{"compound": "C₈H₁₈F₆O₆P₂S₂", "space_group": "R-3m", "method": "r2SCAN+rVV10", "⟨q_Bader⟩(C) [e]": -0.16, "⟨q_Bader⟩(H) [e]": 0.13, "⟨q_Bader⟩(P) [e]": 2.19, "⟨q_Bader⟩(O) [e]": -1.40, "⟨q_Bader⟩(S) [e]": 3.51, "⟨q_Bader⟩(F) [e]": -0.68}
{"compound": "K₂Mn₃V₂O₈(OH)₂", "space_group": "C2/m", "method": "r2SCAN+U", "mean Bader atomic volume of potassium [Å³]": 19.3, "mean Bader atomic volume of manganese [Å³]": 9.7, "mean Bader atomic volume of vanadium [Å³]": 7.6, "mean Bader atomic volume of oxygen [Å³]": 15.5, "mean Bader atomic volume of hydrogen [Å³]": 1.9}
{"compound": "CsLaIn2Cl6", "space_group": "R3", "method": "r2SCAN + spin-orbit coupling", "spin splitting ΔEVB [meV]": 11, "energy separation of the spin-split conduction bands [meV]": 30}
{"compound": "CoRh₃As₄", "space_group": "Pm", "method": "r2SCAN", "saturation magnetic polarisation Js [T]": 0.11, "Fermi-level spin polarization [%]": 29}
{"compound": "KCeF₄", "space_group": "Pnma", "method": "r2SCAN+U shifted to the HSE06 gap", "direct optical absorption onset E_onset at 1 μm⁻¹ [eV]": 4.79, "calculated onset–gap separation (E_onset − E_gap) [eV]": 0.06, "direct optical absorption onset E_onset at 10 μm⁻¹ [eV]": 9.13, "linear absorption coefficient (direct transitions, 589 nm) [per μm]": 0.00, "ideal solar cell efficiency for a 0.5 μm thick absorber with direct absorption only [%]": 0.0}
{"compound": "Sc₃InO", "space_group": "Imma", "method": "r2SCAN", "absolute value of eQV_zz/h at the oxygen nucleus [MHz]": 0.885, "highest-frequency O NQR line [MHz]": 0.253}
{"compound": "Sr₇Ge₃N₂", "space_group": "Cmmm", "method": "r2SCAN", "real part of the dielectric constant at a wavelength of 633 nm": 6.8, "ε2 at 633 nm": 10}
{"compound": "K₃FeV₂O₈", "space_group": "P-3m1", "method": "r2SCAN+U shifted to the HSE06 gap", "index of refraction at 589 nm for light polarized perpendicular to the c-axis": 2.01, "index of refraction along c at a wavelength of 589 nm": 2.06}
{"compound": "Rb₃BiBr₆", "space_group": "Pnma", "method": "r2SCAN+rVV10", "centroid of the occupied Br 4p PDOS (E_VBM = 0) [eV]": -1.33}
{"compound": "La7Os4C9", "space_group": "C2/m", "method": "r2SCAN", "bulk resistivity times mean free path along the axis where the product is largest [×10⁻¹⁶ Ω m²]": 78.3}
{"compound": "CsGaCrF₆", "space_group": "Imma", "method": "r2SCAN+U", "5p-projected electron count per Cs site in the occupied bands": 6.0, "centroid of the occupied Cs 5p PDOS (E_VBM = 0) [eV]": -9.38, "4s-projected electron count per Ga site in the occupied bands": 0.4, "centroid of the occupied Ga 4s PDOS (E_VBM = 0) [eV]": -10.05, "4p-projected electron count per Ga site in the occupied bands": 0.6, "centroid of the occupied Ga 4p PDOS (E_VBM = 0) [eV]": -8.05}
{"compound": "TlDyS₂", "space_group": "R-3m", "method": "r2SCAN+rVV10 shifted to the HSE06 gap", "refractive index in the long-wavelength limit": 2.59, "ε∞": 6.70, "n(589 nm)": 2.77, "birefringence in the long-wavelength limit": 0.079, "optical birefringence at 589 nm": 0.099, "direct optical absorption onset E_onset at 1 μm⁻¹ [eV]": 3.23}